Simulation summary

Compound	System	Method	Remark	Initial-state Ga 1s binding-energy shift (relative to its element's mean in the defect-free film) [eV]	Initial-state Ga 1s binding-energy shift (relative to the same atom without the defect) [eV]
a-InGaZnO4 (cooling rate 3 K/ps)	Ga atom (bonded to 5 O; 3.39 Å from the defect) at an O vacancy (charge 0; the missing O was bonded to 1 Ga and 2 Zn; nearest metals Ga at 1.4 Å, Zn at 1.8 Å, Zn at 1.9 Å, Ga at 2.9 Å and Ga at 3.0 Å)	r2SCAN meta-GGA	not checked against measurements; a learned potential made the glass; with the core hole its sign may differ	-0.10	-0.35